{"compound": "ZnScNb₂N₅", "space_group": "#166", "method": "DFT (r2SCAN)", "net magnetic moment μ [μB/atom]": 0.00}